Calculated properties

At the HISS level, a Si vacancy near the interface of SiO2 on 4H-SiC(11-20) (5.3 Å into the 4H-SiC from interface 2, at a site bonded to 4 C) (remark: one site in one model; the same calculation in HSE06 missed its lab check) shows a transition level above valence band of 4H-SiC (-1/-2) of 2.83 eV and a transition level above valence band of 4H-SiC (-2/-3) of 3.29 eV.